Calculated properties

| Crystal | Symmetry | Case | Theory | Density of states within about 0.4 eV of the Fermi energy [states/eV per atom] | Spin polarization P close to the Fermi level [%] | net spin magnetic moment per cell [μ_B] | Maximum local spin moment [μ_B] |
|---|---|---|---|---|---|---|---|
| NiNb₂S₆ | C2/m | neutral interstitial Ni, periodic cell with 27 atoms | r2SCAN meta-GGA | 0.214 | -13.08 | 1.207 | 1.122 |